Task: estimate the DFT (r2SCAN) result for LaPd₃S₄ in Pm3̄n.
Answer: interband ε2 at 3 eV 8.7 and interband ε2 at 5 eV 6.9

Task: estimate the r2SCAN+U result for Rb₆CuSi₂O₈ in P1̄.
Answer: average Bader volume of Rb 25.9 Å3, average Bader volume of Cu 13.3 Å3, average Bader volume of Si 2.9 Å3 and average Bader volume of O 18.1 Å3

Task: estimate the r2SCAN+rVV10 result for silicon ditelluride in P2₁/c.
Answer: average Bader volume of Si 16.0 Å3 and average Bader volume of Te 42.5 Å3

Task: estimate the DFT (r2SCAN) result for PdSnSe in Pca2₁.
Answer: tin electric field gradient (Vzz) 13.2 ×10²¹ V/m², (Vxx − Vyy)/Vzz at the Sn site 0.27, selenium electric field gradient (Vzz) -1.00 ×10²¹ V/m² and (Vxx − Vyy)/Vzz at the Se site 0.89